According to r2SCAN, a neutral Ag vacancy in AgOs4Zr5 (space group P4/mmm, no. 123) (Ag-rich limit) (remark: ends as Os on Ag's site beside a vacancy of Os) has a defect formation energy of 0.56 eV. According to HSE06 with spin–orbit coupling, K2P3 (space group Fmmm, no. 69) has an intrinsic Seebeck coefficient at 600 K with DOS scattering of 24 uV/K and an intrinsic Seebeck coefficient at 900 K with DOS scattering of 221 uV/K. According to r2SCAN+rVV10, HgCeCs2Cl6 (space group Pmmn, no. 59) has a main component Vzz of the EFG tensor at Hg of 4.46 ×10²¹ V/m² and an asymmetry parameter of the electric field gradient at Hg of 0.87. According to r2SCAN with spin–orbit coupling, Co3Pd5 (space group P4/mmm) has a magnetic anisotropy constant K of 1.42 MJ/m³, a MAE of 0.32 meV per magnetic atom, an anisotropy field of 4.3 T, a hardness parameter κ of 1.60 and a theoretical maximum energy product of 138 kJ/m³. According to r2SCAN+rVV10, recoil-free γ-ray resonance absorption by iridium-193 in IrNaRbCl6 (space group P312, no. 149) has a Mössbauer quadrupole splitting of iridium of 5.67 mm/s, a main component Vzz of the EFG tensor at Ir of 36.8 ×10²¹ V/m² and an asymmetry parameter of the electric field gradient at Ir of 0.03. At the r2SCAN level, Pt2YGe (space group Cmcm, no. 63) shows a main component Vzz of the EFG tensor at Pt of 15.5 ×10²¹ V/m² and an asymmetry parameter of the electric field gradient at Pt of 0.86. At the r2SCAN with spin–orbit coupling level, shandite In2Co3S2 shows a magnetic anisotropy constant K of 0.018 MJ/m³ and a MAE of 0.0042 meV per magnetic atom. According to r2SCAN, recoil-free γ-ray resonance absorption by iridium-193 in IrNiCo (space group C2/m, no. 12) has a Mössbauer quadrupole splitting of iridium of -1.16 mm/s, a main component Vzz of the EFG tensor at Ir of -7.18 ×10²¹ V/m² and an asymmetry parameter of the electric field gradient at Ir of 0.51. According to r2SCAN with spin–orbit coupling, RuFe3Zr4 (space group P4/mmm, no. 123) has a magnetic anisotropy constant K of -0.099 MJ/m³ and a MAE of -0.027 meV per magnetic atom. At the r2SCAN with spin–orbit coupling level, NiCuS4 (space group C2/c, no. 15) shows an orbital moment μL of Cu for b-axis magnetisation of 0.019 μ_B, an orbital moment μL of Ni for b-axis magnetisation of 0.014 μ_B, a μ_orb of Cu (spins ∥ [0.09 0 1]) of 0.006 μ_B and a μ_orb of Ni (spins ∥ [0.09 0 1]) of 0.015 μ_B. According to r2SCAN+rVV10 with HSE06 band edges, substitutional Mn on the Ga site in ordered GaSb0.75As0.25 (space group I-42m, no. 121) (under the most favorable growth conditions for the defect) has a midgap formation energy of 0.62 eV. According to r2SCAN+rVV10, V2MoO8 (010) [Cmm2]/GaAs (110) [F-43m] has a dipole potential step across the interface of 2.02 eV.